Ba₀.₂₅Sr₀.₇₅NbO₃ (space group No. 221), chemically disordered alloy by r²SCAN -> ΔH_f -3.10 eV per atom
ScSb0.733As0.267 (space group Fm-3m), random alloy by r2SCAN+rVV10 -> ΔH_f -1.23 eV per atom
gold by r²SCAN -> ΔH_f 0.00 eV per atom
TaTiGaC (space group No. 194), chemically disordered alloy by r²SCAN -> ΔH_f -0.76 eV per atom